Simulation summary

Compound; Case; Theory; Remark; C 1s binding energy (referenced to the vacuum level of the adsorbate-free surface, calibrated to one measured line) [eV]
amorphous Al2O3 with 7.2 OH per nm²; "C atom (in C10H31N5Ta; bonded to 3 H and N; one of 10 alike) of reacted Ta(NMe2)5 (turned into C10H31N5Ta (with H from the slab, on O)), coverage 0.45 per nm²"; HSE06 ΔSCF on r2SCAN+rVV10 geometries; "its lab check passed, but had no case like this; one small patch, and a learned potential made the glass; the surface is metastable, as it has a lower form; other products may be lower"; 290.67